Simulation summary

titanium mononitride (Fm-3m), free-standing 2.96 nm thick (100) film, number of atomic layers: 14, T: 300 K, transport axis: [011] by PBEsol on rescaled r2SCAN geometries (remark: not checked against measurements) => ballistic conductance divided by width (Gb/W) 45.9 G₀/nm, ballistic electrical conductance divided by cross-section area 1.21 ×10¹⁵ S/m², ratio of ballistic conductance per cross-sectional area to that of the bulk 0.953, σ/σ_bulk (same constant τ) 0.916
molybdenum phosphide (P-6m2), free-standing 0.8 nm thick (0001) film, 5 atomic planes, Mo termination on each side, ordered O adsorption on the top surface at 5.5 atoms nm⁻², [11-20] transport at 300 K by PBEsol + non-self-consistent spin-orbit coupling on rescaled r2SCAN geometries (remark: not checked against measurements) => ballistic conductance divided by width (Gb/W) 6.18 G₀/nm, ballistic electrical conductance divided by cross-section area 0.607 ×10¹⁵ S/m², ratio of ballistic conductance per cross-sectional area to that of the bulk 0.967, σ/σ_bulk (same constant τ) 0.419
TiSi2 (Fddd), free-standing 0.62 nm thick (010) film, with a the shortest axis and c the longest, 9 atomic layers, both faces Si-terminated and cut 0.72 Å above the next Ti layer, with 4.9 Cl atoms/nm² adsorbed in an ordered layer on the top face, 300 K, current along [10-1] by RPBE on rescaled r2SCAN geometries (remark: not checked against measurements) => ballistic electrical conductance per unit width with a rigid -0.2 eV shift of the Fermi level 3.12 G₀/nm, ballistic electrical conductance per unit width with a rigid -0.1 eV shift of the Fermi level 2.82 G₀/nm, ballistic electrical conductance per unit width with a rigid +0.1 eV shift of the Fermi level 3.03 G₀/nm, ballistic electrical conductance per unit width with a rigid +0.2 eV shift of the Fermi level 3.67 G₀/nm
nickel monoaluminide (Pm-3m), free-standing 0.41 nm thick (111) film, thickness 5 atomic layers, two Al-terminated surfaces, T = 300 K, I ∥ [10-1] by PBEsol on rescaled r2SCAN geometries (remark: not checked against measurements) => ballistic electrical conductance per unit width with a rigid -0.2 eV shift of the Fermi level 6.21 G₀/nm, ballistic electrical conductance per unit width with a rigid -0.1 eV shift of the Fermi level 5.67 G₀/nm, ballistic electrical conductance per unit width with a rigid +0.1 eV shift of the Fermi level 4.11 G₀/nm, ballistic electrical conductance per unit width with a rigid +0.2 eV shift of the Fermi level 3.32 G₀/nm
tantalum mononitride (P-6m2), free-standing 0.72 nm thick (0001) film, 5 atomic planes, Ta termination on each side, ordered N adsorption on the top surface at 6.7 atoms nm⁻², [1-100] transport at 300 K by RPBE on rescaled r2SCAN geometries (remark: not checked against measurements) => ballistic conductance divided by width (Gb/W) 6.48 G₀/nm, ballistic electrical conductance divided by cross-section area 0.690 ×10¹⁵ S/m², ratio of ballistic conductance per cross-sectional area to that of the bulk 16.7, σ/σ_bulk (same constant τ) 13.9
tantalum metal (Im-3m), free-standing 3.98 nm thick (110) film, number of atomic layers: 17, T: 300 K, transport axis: [001] by r²SCAN (remark: not checked against measurements) => ballistic electrical conductance per unit width with a rigid -0.2 eV shift of the Fermi level 92.7 G₀/nm, ballistic electrical conductance per unit width with a rigid -0.1 eV shift of the Fermi level 89.6 G₀/nm, ballistic electrical conductance per unit width with a rigid +0.1 eV shift of the Fermi level 81.2 G₀/nm, ballistic electrical conductance per unit width with a rigid +0.2 eV shift of the Fermi level 76.2 G₀/nm
copper (Fm-3m), free-standing 0.62 nm thick (111) film, number of atomic layers: 3, T: 300 K, transport axis: [10-1] by RPBE on rescaled r2SCAN geometries (remark: not checked against measurements) => ballistic electrical conductance per unit width with a rigid -0.2 eV shift of the Fermi level 9.46 G₀/nm, ballistic electrical conductance per unit width with a rigid -0.1 eV shift of the Fermi level 9.63 G₀/nm, ballistic electrical conductance per unit width with a rigid +0.1 eV shift of the Fermi level 10.3 G₀/nm, ballistic electrical conductance per unit width with a rigid +0.2 eV shift of the Fermi level 10.2 G₀/nm
cobalt (P63/mmc), free-standing 0.2 nm thick (0001) film, 1-atomic-layer slab, [11-20] transport direction, 300 K by GGA-PBEsol (remark: not checked against measurements) => ballistic conductance divided by width (Gb/W) 8.17 G₀/nm, ballistic electrical conductance divided by cross-section area 3.19 ×10¹⁵ S/m², ratio of ballistic conductance per cross-sectional area to that of the bulk 2.86, σ/σ_bulk (same constant τ) 3.34, ratio of majority-spin to total ballistic conductance 22 %